First-principles data

Formula; Space group; Functional; Volume [Å³ per atom]
PbGe2F6; C2/m; DFT-PBEsol; 16.9
Sr7CaAs4; C2/m; DFT-r2SCAN; 32.2